Crystal; Space group; Case; Functional; Remark; Result; measured
rubidium auride; Pm-3m; -; GGA-PBE; -; computed band-gap energy 0.4 eV; -
BaSi2; P6/mmm; (11-20) surface, 6.1 Å film; GGA-PBEsol; -; surface energy σ 0.6 J/m^2; -
SiGe; Pmma; (001) surface, 16.8 Å film, hydrogen-capped; vdW-DF2; -; IP 5.0 eV; -
PdNiGeSi; -; (100)-oriented film, about 8 Å thick (on the ordered crystal's own axes), with Pt for the outermost Ge; r²SCAN; -; DOS within ~0.2 eV of EF 0.500 states/eV per atom; -
CrAl3O6; R3; -; r²SCAN; -; "computed largest Eg near the Fermi energy 3.300 eV; computed gap between the highest occupied and lowest unoccupied levels 3.300 eV"; -
(110) fluorite-type barium dichloride surface; -; 12.9 Å film; HSEsol; -; IP 7.1 eV; -
rutile hafnium(IV) oxide; -; -; PBE+U+D3(BJ); -; computed band-gap energy 3.9 eV; HfO2 (phase not stated): band gap = 5.8 eV (approximate)
C5Si3; P3m1; -; GFN1-xTB (tight binding); -; mean atomic volume 10 Å^3/atom; -
(10-11) CaAl2Si2-type BaCd2As2 surface; -; 10.4 Å film; GGA-PBEsol; -; surface energy σ 0.7 J/m^2; -
TiPt3Si4; Pm; Zn(Si) defect (site 2 of 4), 1 in 16; GGA-PBE; -; DOS within ~0.4 eV of EF 0.504 states/eV per atom; -
Al2Ga4P3As3; P1; -; GGA-PBEsol; -; mean atomic volume 21 Å^3/atom; -
IrSi2; Fm-3m; -; DFT-LDA; -; "DOS within ~0.2 eV of EF 0.346 states/eV per atom; Fermi velocity averaged over the Fermi surface 8.024 10⁵ m/s"; -
InAu2Bi; P-6m2; Ag(In) defect, 25% Ag; SCAN; -; DOS within ~0.4 eV of EF 0.344 states/eV per atom; -
Mg2Hf3O8; P6_3mc; Cu(Mg) defect (4-fold site), 1 in 4; r²SCAN; -; "cell parameter a 6.306 Å; unit-cell parameter c 9.205 Å; average bond length at the dopant site (4 nearest neighbors) 2.038 Å; relative change in volume per atom -0.424 %"; -
InGa2N3; I-4m2; neutral V(Ga) defect, 30-atom cell; GGA-PBEsol; -; "mean outward relaxation of the nearest neighbours around the defect 0.273 Å; maximum change in position of a host atom 0.292 Å"; -
InGaAlN3; P3m1; -; r²SCAN; -; "computed largest Eg near the Fermi energy 1.132 eV; computed gap between the highest occupied and lowest unoccupied levels 1.132 eV"; -
Ti2SnCN2; P3m1; neutral V(N) defect (next to 6 Ti), 24-atom cell; PW91; -; DOS within ~0.4 eV of EF 0.346 states/eV per atom; -
dilithium sulfide; Immm; Bi(S) defect, under +3.6% of biaxial strain in the (110) plane, 1 in 8; HSEsol; doubtful; "M_tot per cell 0.251 Bohr magnetons; largest local magnetic moment (spin contribution) 0.095 Bohr magnetons"; -
ordered W0.5Mo0.5O3; Pmc2_1; 2D sheet, 2 layers; GGA-PBE; doubtful; IP 7.4 eV; -
TiSn2SiO8; P3m1; -; r²SCAN; -; mh* (harmonic average over directions) 3.055 m_0; -
VWCN; R3m; (11-20) surface, 6.1 Å film; GGA-PBE; -; "avg. NN distance rNN 1.949 Å; z_max − z_min of the slab's atomic positions 4.666 Å; minimum distance between any two atoms 1.902 Å"; -
AgMg3; P6_3/mmc; -; GGA-PBEsol; -; DOS within ~0.2 eV of EF 0.324 states/eV per atom; -
Zr2CN; P4/mmm; -; GGA-PBE; -; "DOS within ~0.4 eV of EF 0.259 states/eV per atom; ZrN–ZrC mixing energy (Fm-3m endmembers as reference) -47.86 meV per atom"; -
HfZr2TiN4; R3m; -; GGA-PBE; -; "cell parameter a 3.188 Å; unit-cell parameter c 31.12 Å"; -